First-principles data

With HSE06 on r²SCAN geometries, we obtain for an O atom (bonded to 1 In, 1 Ga and 1 Zn at 1.86 to 2.06 Å) in a-InGaZnO<sub>4</sub> (cooling rate 270 K/ps) (defect-free, quenched sample 2) (remark: such values missed their lab check; a learned potential made the glass) a quadrupole coupling C_Q of ¹⁷O of 4.06 MHz.